First-principles data

hexagonal Ga₂RuZr₆ [No. 189]; HSEsol; min. optical phonon freq. at Γ (imag. as negative) 103.3 cm-1
hexagonal Ni₃TiSi₂ [No. 187], on the lattice of VNi3Si2; r2SCAN; mean nearest-neighbour distance 2.361 Å; average distance from the Ti site to its 11 nearest neighbors 2.517 Å
monoclinic GaTe [C2/m]; r2SCAN+D3(BJ); hole effective mass (harmonic mean over directions) 0.371 m₀; vs lab value: hole mass = 1.34 m_e (monoclinic)
monoclinic ZnCd₃Mg₂S₆ [No. 10]; r2SCAN; volume per atom 19.2 Å³ per atom